First-principles data

MgNi3Cu2 [R3m, #160]; r²SCAN; volume 12.2 Å³ per atom
Ba32Ga12O [P-1, #2], (0 0 1) slab; RPBE; adsorption energy of whole N2 in RPBE -1.01 eV
Al2V4O9 [P321, #150]; r²SCAN; volume 9.5 Å³ per atom
InAl2As3 [Cmc21]; HSE06; theoretical least direct gap 2.01 eV
Sc2Mg2Zr4Nb2Al9 [P-6m2]; r²SCAN (remark: the magnetic order is undecided); net moment 0.03 μB per atom
Cu2MoO6 [P42/mnm, #136], spin polarization neglected; r2SCAN+U; volume 10.3 Å³ per atom
Sr4Al5SiAsO12 [I-4, #82]; r²SCAN; shear modulus 38 GPa; Young's modulus 99 GPa
BiAlTeO6 [Pna21]; r²SCAN; density 7.25 g/cm³; energy above competing phases 45 meV/atom; cohesive energy 4.59 eV/atom